DFT results

hexagonal La2O3 (P-3m1, trigonal), Ti substitutional on La (Ti_La) by r²SCAN (remark: the spin is unsure) → local moment on the Ti atom (charge -2, in its PAW sphere) 0.84 μB, local moment on the Ti atom (charge -4, in its PAW sphere) 0.32 μB
ZrO2 (Pca2_1, orthorhombic), Ti interstitial (Ti_i) by r²SCAN (remark: the spin is unsure; a lower state may be missing) → local moment on the Ti atom (charge +2, in its PAW sphere) 1.18 μB, local moment on the Ti atom (charge +1, in its PAW sphere) 0.62 μB
yttrium aluminum garnet (Y3Al5O12), Ti interstitial (Ti_i) by r²SCAN (remark: the spin is unsure; a lower state may be missing) → local moment on the Ti atom (charge +2, in its PAW sphere) 1.48 μB, local moment on the Ti atom (charge +1, in its PAW sphere) 1.71 μB, local moment on the Ti atom (charge 0, in its PAW sphere) 1.62 μB